DFT results

1. the coincidence interface of C54 TiSi2(001) with Si-terminated 3C-SiC(111), matched at 3:7 surface cells, rotated by 10.7°, SiC strained by 1.6% and 1%, with a the shortest axis and c the longest: r2SCAN meta-GGA (remark: not checked against measurements; an idealized interface) work of separation for cleavage within the TiSi2, with its interfacial layer left attached 2.85 J m⁻²
2. F_Al in NiAl(110) (Al/Ni-terminated, site depth 4.2 Å), F moves off-site on relaxation: RPBE on rescaled rev-vdW-DF2 geometries (remark: the same calculation in rev-vdW-DF2 missed its lab check on pure metals) F-for-Al substitutional energy with μ(F) = E(HF, gas) − ½E(H2, gas) and μ(Al) = E(solid Al) per atom 3.70 eV
3. the aqueous cleavage of the Si-Br bond of Si(SiH3)3-Br (a cluster model of silicon after a halogen's etch) by water, 3 further explicit waters, in pure water, an alternative to the lowest path found, direct path with no adduct: DLPNO-CCSD(T)/CBS//B3LYP-D4 plus ωB97M-V/SMD solvation (remark: this method missed its lab check; rough, as a constrained structure stands in for a saddle) effective activation Gibbs energy at 25 °C (maximum rise above the lowest preceding minimum, reactants included) 30.8 kJ/mol
4. SiH4 on the fully Si–H terminated Si(111) surface, adsorbed as the whole molecule, 0.87 per square nanometre: RPA@PBEsol//r2SCAN+rVV10 (remark: not checked against measurements) adsorption energy (negative if bound) -0.10 eV
5. elementary step Al(CH3)3F* + RuF4* → Al(CH3)2F* + Ru(CH3)F4* on Al-terminated RuAl(100): rev-vdW-DF2 (remark: this method missed its lab check; the barrier may be too low, as DFT didn't follow the whole path; only an estimate, as no saddle converged) energy barrier measured from the isolated adsorbed reactants 1.12 eV
6. aqueous [In(C6H15NO3)(H2O)3]³⁺, capped octahedral, singlet, ligand bound by 3 alcohol OH and 1 amine N, protonated at coordinated alcohol O ×3; ligand, in any protonation state: triethanolamine: ωB97M-V/SMD//B3LYP-D4 with no outer waters lowest Wiberg bond order from In to the ligand's alcohol OH 0.28, highest Wiberg bond order from In to the ligand's alcohol OH 0.29, Wiberg bond index between In and the amine N of the ligand 0.35, Wiberg bond index between indium and the aqua ligand 0.29
7. Ni + Ru system (two neutral atoms in free space), lowest state found, referenced to the free atoms: scalar-relativistic LDA (remark: not checked against measurements) E_int at R = 0.7 Å 545.7 eV, E_int at R = 0.8 Å 308.2 eV, E_int at R = 0.9 Å 180.6 eV, E_int at R = 1 Å 107.2 eV, E_int at R = 1.1 Å 63.16 eV, E_int at R = 1.2 Å 36.24 eV
8. β-Si3N4(0001) with 6.0 OH and 6.0 NH per nm², HfCl4 adsorbed on a full inhibitor layer of bis(dimethylamino)dimethylsilane (bound by SiMe2(NMe2)2 + H* → SiC4H12N* + C2H7N; 2.0 per nm²), 1.50 nm² cell: rev-vdW-DF2//r2SCAN+rVV10 (remark: not checked against measurements; the slab has a lower form) molecular adsorption energy (negative if bound) -0.68 eV
9. single Au atom on freestanding 1H-phase WS2 monolayer with two S vacancies on opposite faces at nearest sites, adatom binding site, substrate supercell of 79 atoms: r2SCAN+rVV10 HOMO energy relative to the vacuum level on the atom's side -4.72 eV, E_LUMO − E_vac (atom side) -4.27 eV
10. gas-phase ion-pair formation e⁻ + FeCpCl(CO)2 → FeCp(CO)2⁺ + Cl⁻ + e⁻: r2SCAN-D4//ωB97X-D3(BJ) (remark: not checked against measurements) 0 K thermochemical limit for the reaction 6.81 eV
11. an isolated pair of neutral P and Sb atoms, lowest electronic state found, head-on collision, by centre-of-mass energy: scalar-relativistic CCSD(T) (remark: not checked against measurements; less sure, as one determinant describes the pair poorly; the basis may hold a barely bound electron too tightly) classical turning point at 3000 eV 0.3812 Å
12. the gas-phase dissociation CFCl2I → CFCl2 + I: r2SCAN-D4//ωB97X-D3(BJ) (remark: not checked against measurements) bond dissociation energy (BDE) at 0 K 1.70 eV
13. argutite (germanium dioxide), germanium vacancy, charge -3, spin 1/2, about C1 symmetry, nucleus: Ge with 6 O at 1.76 to 1.98 Å, 4.33 Å from the atom with the most spin: r2SCAN on HSE06 geometries (remark: the isotropic part lacks core polarization) ⁷³Ge Fermi contact hyperfine interaction 1.64 MHz, anisotropic ⁷³Ge hyperfine coupling constant b (A∥ = a + 2b) 0.01 MHz
14. W(110) with 0.9 F per nm² on its terrace, etch step *WO + *F → WOF(g) (the W is an adatom, and takes F from the terrace), 1.13 nm² cell: r2SCAN+rVV10 (remark: not checked against measurements) surface reaction energy before product desorption -1.03 eV
15. zinc-blende InAs (F-43m), Sc on In's site, neutral: PBEsol (partly with r2SCAN force constants) + T-matrix (remark: not checked against measurements; the host's gap nearly or wholly closes in this functional) phonon-scattering resonance frequency f_res 2.2 THz
16. the reaction C2H2* → CHC* + H* on Mo(321): harmonic transition-state theory on r2SCAN+rVV10//rev-vdW-DF2 (remark: the same calculation in rev-vdW-DF2 missed its lab check on barriers) log10 of the rate constant of the forward reaction in s⁻¹ at 200 °C 6.9, log10 of the rate constant of the forward reaction in s⁻¹ at 300 °C 8.1, log10 of the rate constant of the forward reaction in s⁻¹ at 400 °C 8.9, log10 k_b (s⁻¹ per site, unit coverages) at 300 °C 3.6, log10 of the reaction probability per gas-surface collision at 300 °C 0.0
17. monoclinic (P21/c) Hf0.5Zr0.5O2 with Ga on 6.25% of the cation sites and F on 3.12% of the anion sites, stress-free, one quasi-random Hf15Zr15Ga2O62F2 cell: HSE06 hybrid DFT (remark: not checked against measurements) mean optical dielectric constant 4.30
18. oxygen vacancy near the a-ZrO2/a-SiO2 interface, site with 1 Si and 1 Zr neighbors in amorphous ZrO2, 0.3 Å away from interface 1: r2SCAN meta-GGA (remark: one site in one model; a lower structure may be missing; the same calculation in HSE06 missed its lab check) effective correlation energy U for defect charge q = +1 -1.49 eV
19. electron ionization of gaseous SnCl(OH)3 with neutral loss of SnCl(OH)2 to leave OH⁺ and 2 free electrons: ωB97M-V//ωB97X-D3(BJ) (remark: not checked against measurements) 0 K thermochemical limit for the reaction 16.66 eV
20. pristine Cu2O(111), ordered monolayer of the amine C12H27N (R-NH2 → RNH2*, R = dodecyl), packing density 4.84 molecules/nm², 3 per supercell: rev-vdW-DF2 (remark: not checked against measurements; a non-stoichiometric surface may be more stable; not every molecule is bonded to the surface; includes a rearrangement of the surface) average reaction energy per adsorbate (uncoated surface and gas as reference, negative = favourable) -2.20 eV, reaction energy per unit area relative to the uncoated surface and gas-phase molecules (negative = favorable) -10.7 eV/nm²
21. gaseous In(CF3)2⁻, singlet, anion of: bis(trifluoromethyl)indium: ωB97X-D3(BJ) energy of zero-point vibrations 0.653 eV
22. titanium monosilicide (Pnma), stoichiometric composition: RPBE + transition-state theory with r2SCAN vibrations (remark: the same calculation in r2SCAN missed its lab check on diffusion in compounds; leaves out a mechanism that could be faster; a lower path may exist) local Arrhenius slope at 300 °C, as an activation energy, of the net-transport (not tracer) diffusivity of Si in the b direction 2.76 eV, log10 of the mass-transport (non-tracer) diffusion coefficient of Si along the b axis in cm²/s at 100 °C -38.7, log10 of the mass-transport (non-tracer) diffusion coefficient of Si along the b axis in cm²/s at 300 °C -25.6, log10 of the mass-transport (non-tracer) diffusion coefficient of Si along the b axis in cm²/s at 400 °C -22.0
23. H_i defect in amorphous Ga-Zn oxide, cation ratio Ga:Zn = 1:2, Δμ = 0 relative to ½H2, E_F = CBM, sample 5 with 156 atoms: HSE06 (relaxed in HSE06) (remark: a learned potential made the glass; the activation energy is too high, to judge by measurements) ΔE_f(min) + ΔE_m(long-range) for charge state +1 0.88 eV
24. interstitial H in the Si3N4/Si(111) interface region, d = 3.3 Å from interface 1 into a-Si3N4, bonding: 1 N (q = +1), 1 Si (q = -1): HISS (remark: one site in one model; shallow levels aren't counted) preferred charge state for a Fermi level at the Si valence-band edge 1 e, charge state of lowest formation energy at the Si conduction band minimum -1 e